Computed values

Compound, Symmetry, Theory, Interband ε2 (3 eV), Interband ε2 (5 eV)
Ca₂Ga₃, Fdd2, r2SCAN, 10, 5.5